Calculated properties

Calculations on the fluorine-aluminum pair (F_{O}–Al_{Zr}) in HfZrO4 (HZO) (#7) (polar orthorhombic phase, Hf and Zr in alternate (001) planes, charge -1, spin 1/2, on the O site with 1 Hf and 2 Zr at a mean 2.11 Å, about C1 symmetry, nucleus: Zr with 7 O at 2.06 to 2.29 Å, 3.49 Å from the atom with the most spin) with PBEsol on HSE06 geometries (remark: hardly checked against measurements for such a metal; the orbital term is left out, and may be large; the isotropic part lacks core polarization) yield an axial ⁹¹Zr hyperfine coupling b (A∥ = a + 2b) of -3.18 MHz.

With DD-PBE0 on HSE06 geometries, we obtain for the tantalum-chlorine pair (Ta_{Zr}–Cl_{O}) in monoclinic zirconia (#14) (charge 0, spin 1, on the O site with 3 Zr at a mean 2.09 Å, about C1 symmetry, nucleus: Zr with 6 O at 2.03 to 2.26 Å and 1 Cl at 2.61 Å, 3.63 Å from the atom with the most spin) (remark: hardly checked against measurements for such a metal; the isotropic part lacks core polarization) an axial ⁹¹Zr hyperfine coupling b (A∥ = a + 2b) of -0.48 MHz.